Be$_2$SiO$_4$ (I-4, no. 82) was studied in r2SCAN, where its electronic part of the relative permittivity at the r²SCAN level equals 2.83. Within r2SCAN, beta-Mg2P2O7 (C2/m) is found to have an electronic part of the relative permittivity at the r²SCAN level of 2.63. Rb$_2$PdF$_6$ (rubidium palladium fluoride) (Fm-3m, no. 225) was studied in r2SCAN, where its electronic part of the relative permittivity at the r²SCAN level equals 2.27. PbCd$_2$Br$_6$ (lead cadmium bromide) (R-3m, no. 166) was studied in r2SCAN, where its electronic part of the relative permittivity at the r²SCAN level equals 4.13.